With DD-PBE0 on HSE06 geometries, we obtain for V_N-V_Si in β-trisilicon tetranitride (charge 0, spin 1/2, on the N site with 3 Si at a mean 1.73 Å, about Cs symmetry, nucleus: N with 2 Si at 1.71 Å, with the most spin) an isotropic ¹⁴N hyperfine coupling a of 39.0 MHz, an axial ¹⁴N hyperfine coupling b (A∥ = a + 2b) of 36.0 MHz, a quadrupole coupling eQVzz/h of ¹⁴N of 4.44 MHz and a net spin on the atom (in its Voronoi cell) of 0.761 electrons. With r2SCAN+rVV10, we obtain for the antipolar Pbca phase of Hf0.5Zr0.5O2 with 3.12% of the cations replaced by Y, another 3.12% by Ga and 1.56% of the O atoms removed for charge compensation (σ = 0, single SQS configuration, Hf15Zr15YGaO63) (remark: not checked against measurements) an energy relative to the polar Pca21 phase of -14.3 meV per formula unit. With LAK on r2SCAN geometries, we obtain for an O atom (bonded to 1 In, 1 Ga and 1 Zn; 2.68 Å from the defect) at an O vacancy holding two H (charge +2; as one H on metal and a hydroxyl; the missing O was bonded to 2 Ga and 2 Zn; nearest metals Ga at 1.8 Å, Ga at 1.9 Å, Zn at 2.6 Å, Zn at 3.4 Å and Zn at 3.6 Å) in amorphous InGaZnO4 with a low mass density of 5.24 g cm⁻³ (remark: such values missed their lab check; a learned potential made the glass; includes a lasting rearrangement of the glass) a quadrupole coupling C_Q of ¹⁷O of 5.25 MHz. With dielectric-dependent range-separated hybrid r2SCAN, we obtain for Hf-substitutional Sn in freestanding ML 1T-HfS2 (remark: the defect holds the carrier little better than the perfect sheet does; such values missed their lab check) a transition level above valence band (+2/0) of 0.04 eV, a transition level below conduction band (+2/0) of 3.02 eV and a transition level relative to the vacuum level (+2/0) of -7.46 eV. With HSE06-D3(BJ)//r2SCAN+rVV10, we obtain for the etch step (*O)3Si(CF3) + HF(g) + H2O(g) → (*O)2SiF(CF3) + *OH + H2O(g) (HF breaking the Si-O back bond, with H2O as the proton's relay) on hydroxylated α-cristobalite SiO2(101) (4.9 OH/nm², single silanols) (periodic slab with a lateral area of 1.63 nm²) (remark: r2SCAN+rVV10 missed its lab check on barriers; a lower path may exist; the saddle may be that of another motion) an activation barrier (from the adsorbed state) of 1.68 eV and a transition-state energy (relative to the separated reactants) of 0.36 eV. With HSE06 on r2SCAN geometries, we obtain for an O atom (bonded to 1 In, 1 Ga and 1 Zn at 1.87 to 2.14 Å) in amorphous InGaZnO_x (In/Ga/Zn molar ratio 1/4/1) (sample 1, generated by quenching, no defect introduced) (remark: such values missed their lab check; a learned potential made the glass) a quadrupole coupling C_Q of ¹⁷O of 5.17 MHz. Calculations on Ta on C's site in 4H-SiC (P63mc) (on the 2a site with 4 Si neighbours at a mean 1.89 Å) with r2SCAN with HSE06 band edges yield a zero phonon line (electron capture at charge +2) of 1.78 eV, a relaxation energy (electron capture at charge +2) of 0.42 eV, a mean phonon energy (electron capture at charge +2) of 57 meV, a classical barrier to nonradiative capture (electron capture at charge +2) of 1.10 eV and an emission width at 300 K (electron capture at charge +2) of 0.41 eV. Calculations on an O atom (bonded to 4 In at 2.15 to 2.30 Å) in In2O3 (amorphous) (sample 1, generated by quenching, no defect introduced) with LAK on r2SCAN geometries (remark: such values missed their lab check; a learned potential made the glass) yield a quadrupole coupling C_Q of ¹⁷O of 2.58 MHz. Calculations on an unsupported 6-cation-layer (100) slab cleaved from ferroelectric o-Hf0.5Zr0.5O2 (Pca21) (P_s along c, interleaved Hf and Zr atomic layers, double-sided H2O adsorption, 3 per side per 26 Å² cell) with r2SCAN+rVV10 (remark: the same calculation in HSE06 missed its lab check; some molecules are loosely bound and turn easily; sensitive to the arrangement of H; the k-mesh can miss a band edge) yield an ionisation energy (from the bulk band edge, polarization's positive face) of 5.25 eV and an ionisation energy (from the bulk band edge, polarization's negative face) of 6.55 eV. Calculations on orthorhombic LaNiSi2 (Cmcm, #63) (crystal structure from r2SCAN, cell edges c, a, b in order of increasing length) with r²SCAN yield a mean Fermi velocity of 5.83 ×10⁵ m/s. Calculations on a C atom (in C2H5O; bonded to 3 H and C) of reacted EtOH (split into C2H5O (on Zn) and H (on O)) on hydroxylated wurtzite ZnO(0001), with 5.6 bridging OH per nm² (coverage 0.92 per nm²) with r2SCAN ΔSCF on r2SCAN+rVV10 geometries (remark: not checked against measurements; the slab has an unscreened polarization field; other products may be lower) yield a core-level C 1s binding-energy shift (relative to C bonded to 3 H and C in gaseous EtOH) of -2.48 eV, an initial-state part of the C 1s shift (relative to C bonded to 3 H and C in gaseous EtOH) of -0.94 eV and a final-state (screening) part of the C 1s shift (relative to C bonded to 3 H and C in gaseous EtOH) of -1.54 eV. With LAK on r2SCAN geometries, we obtain for an O atom (bonded to 1 In, 1 Ga and 1 Zn; 3.91 Å from the defect) at an O vacancy holding two H (charge +2; as one H on metal and a hydroxyl; the missing O was bonded to 2 In and 1 Ga; nearest metals Ga at 1.7 Å, In at 2.1 Å, Zn at 3.2 Å, In at 3.3 Å and Zn at 3.4 Å) in amorphous In-Ga-Zn oxide (In:Ga:Zn = 5:1:6) (remark: such values missed their lab check; a learned potential made the glass) a quadrupole coupling C_Q of ¹⁷O of -4.61 MHz. Calculations on one Ne atom in amorphous silicon oxycarbide with 9% C and no H (modelled as Si42C10O64) (at one cell's lowest site, centred 3 Å from the nearest atom of the undisturbed glass, closest contact Ne to O 3.01 Å) with rev-vdW-DF2 on r2SCAN+rVV10 geometries (remark: not checked against measurements; the glass is a bond-switching model) yield a solution energy (from the free gas, negative if bound) of -0.11 eV. Calculations on the reaction [C5H13O2Si]* + Hf(MeCp)2Me(OMe) → Me* + [C5H13O2Si]Hf(MeCp)2(OMe)* (Hf(MeCp)2Me(OMe) = methoxo(methyl)bis(methylcyclopentadienyl)hafnium) at a full inhibitor layer of trimethoxy(propyl)silane (bound by Si(nPr)(OMe)3 + H* → SiC5H13O2* + CH4O; 2.5 per nm²) on amorphous HfO2 with 6.7 OH per nm² (1.19 nm² cell) with r2SCAN+rVV10 (remark: not checked against measurements; from a constrained structure, not a true saddle; one patch of a glass that a learned potential made) yield a transition-state energy (relative to the separated reactants) of 2.42 eV and an activation barrier (from the adsorbed state) of 3.25 eV. Calculations on c-[C(CH2CH3)(O)CHCCHCH]* + O* → c-[C(CH2CH3)(O)CCCHCH]* + OH* on Rh(211) with rev-vdW-DF2 yield a C-H distance in the transition state (breaking bond) of 1.42 Å, a H-O distance in the transition state (forming bond) of 1.29 Å, a magnitude of the transition state's imaginary frequency (rigid slab) of 1661 cm-1, a net Bader charge on the adsorbate in the transition state of -1.37 e and a zero-point correction to the forward barrier of -0.14 eV. With RPBE, we obtain for a Si dangling bond with two Ge back bonds and one Si back bond near the interface between a HfO2/SiO2 stack and Si0.75Ge0.25(001) strained to the Si lattice constant (0.6 Å into the Si0.75Ge0.25 from interface 4, the lower (001) face of Si0.75Ge0.25 against SiO2, total charge 0, reaction: Si• + H2 → Si-H + H) (remark: one path at one site in one model; the released atom ends up bonded, not free; an end point may not be fully relaxed; the path dips below its end; the same calculation in HSE06 missed its lab check) a reverse barrier of 0.51 eV and a reaction energy (final less initial state) of 0.57 eV.